- zinc blende gallium phosphide (F-43m), substitutional Mg impurity at the Ga site adjacent to a substitutional Mg impurity at the Ga site (Mg_{Ga}–Mg_{Ga}), charge -1, spin 1/2, about C2v symmetry, nucleus: P with 2 Ga at 2.30 to 2.31 Å and 2 Mg at 2.49 to 2.50 Å, with the most spin: PBEsol on HSE06 geometries (remark: probably depends on the cell's size; the isotropic part lacks core polarization; in a test radical the isotropic part was over 25% off the all-electron value) ³¹P Fermi contact hyperfine constant 33.7 MHz, axial hyperfine parameter b of phosphorus-31 (with A∥ = a + 2b) 72.4 MHz